First-principles data

FeNi₂HgN (P4/mmm, No. 123), at the lattice parameters of FeNi₂ZnN by r2SCAN => lowest zone-centre optic mode frequency (negative when imaginary) 144.1 cm-1
L12 Cu₃Pt by HSE06 => theoretical energy gap 0.00 eV [experiment: band gap 0 eV (ordered L1_2, metallic, no gap)]
Ca₄AlCo₃O₁₀ (Cm, No. 8) by PBEsol (remark: doubtful: the cells may be in different spin or electronic states, so their differences needn't come from the stated change) => mean atomic volume 11.3 Å^3/atom
Pb2Se3S (Fmm2) by LDA => enthalpy of formation -0.38 eV/atom
AlBN₂ (Cm, No. 8), +0.5% (010) biaxial strain by HSE12 => theoretical energy gap 3.96 eV
CdHgZn₂S₄ (P4̄2m, No. 111) by HSE06 => lattice parameter a 5.629 Å, lattice constant c 5.724 Å, crystal density 5.237 g cm⁻³, mean nearest-neighbor separation 2.412 Å, d_min(S–first shell) 2.369 Å, maximum distance from S to its first-shell neighbors 2.547 Å
SrAu₂ (Fd3̄m, No. 227) by HSE06 (remark: doubtful: it includes the strain energy of another functional's geometry) => enthalpy of formation -0.53 eV/atom
CaFeCoP₂ (I4̄m2, No. 119) by optB88-vdW+U (remark: doubtful: it relaxed to a cell whose proportions differ from the given one's by over 8%) => theoretical energy gap 0.00 eV
In₃AlAs₃Sb (Pmm2, No. 25) by HSE06 => bulk elastic modulus 57 GPa
MnReAl10 (Imm2) by HSE06 => bulk elastic modulus 136 GPa
Sc2SeI4 (I4/mmm) by PBEsol => enthalpy of formation -0.44 eV/atom
MnCd₃Te₄ (P4̄3m, No. 215) by PBEsol (remark: not the ground state) => total magnetic moment per atom 0.62 Bohr magnetons per atom
Mo₂InGaO₈ (Imm2, No. 44) by r2SCAN => total magnetic moment per atom 0.17 Bohr magnetons per atom
BaCaF2 (R-3m), -0.8% uniaxial strain along [11-20] by r2SCAN => lattice constant c 18.94 Å, crystal density 3.407 g cm⁻³, mean nearest-neighbor separation 2.357 Å, d_min(Ca–first shell) 2.248 Å, maximum distance from Ca to its first-shell neighbors 2.248 Å, average strain perpendicular to the loading direction 0.257 %
Hf₂NiAg (Fm3̄m, No. 225) by PBEsol+SOC => theoretical energy gap 0.00 eV
GaB3As3Bi (P3m1) by PET-OMAD-S (machine-learned potential) => bulk elastic modulus 101 GPa
CdAs₂ (I4₁22, No. 98), -2.25% strain along [110], no Poisson relaxation by HSE06 => theoretical Eg (direct) 1.488 eV, energy difference ΔE with respect to the unstrained lattice 3.246 meV per atom, stress along the uniaxial loading direction (positive for tension) -1.841 GPa
Y3Sc2GaN6 (Cmmm) by r2SCAN => lowest zone-centre optic mode frequency (negative when imaginary) -239.3 cm-1
CsRbTlInTe₂ (Pm, No. 6) by PBEsol => mean atomic volume 41.7 Å^3/atom
In₃Ga₂As₅ (R3m, No. 160), +1.5% (0001) biaxial strain by PBEsol => energy difference ΔE with respect to the unstrained lattice 4.349 meV per atom, average in-plane normal stress (+ tensile, − compressive) 1.744 GPa
Ga₃AlP₃N (Pmm2, No. 25) by HSE06 => theoretical energy gap 0.61 eV
LaYPt₂ (Amm2, No. 38), +0.8% (001) biaxial strain by r2SCAN => maximum distance from Y to its first-shell neighbors 3.079 Å, εzz (z normal to the (001) plane) -0.844 %
In₂Al₃As₅ (I4̄m2, No. 119), under an applied pressure of 4 GPa by r2SCAN (remark: without LO-TO splitting) => highest optical phonon frequency at Γ 394 cm-1
Sr₄ZnAu (P4/mmm, No. 123) by PBEsol => mean atomic volume 36.7 Å^3/atom